Computed values

[PET-OMAD-S (machine-learned potential)] Sn (Ia-3): wavenumber of the lowest-lying optical phonon at the Brillouin zone centre (negative if imaginary) = 18.56 cm⁻¹
[DFT (PBEsol)] LiBiCl6 (R-3), ε_[0001] = +2%, uniaxial: wavenumber of the lowest-lying optical phonon at the Brillouin zone centre (negative if imaginary) = 66.08 cm⁻¹
[r2SCAN meta-GGA] MoNi2Al (Fm-3m): wavenumber of the lowest-lying optical phonon at the Brillouin zone centre (negative if imaginary) = 143.2 cm⁻¹
[PW91] GeSSe, two-dimensional structure: wavenumber of the lowest-lying optical phonon at the Brillouin zone centre (negative if imaginary) = 124.1 cm⁻¹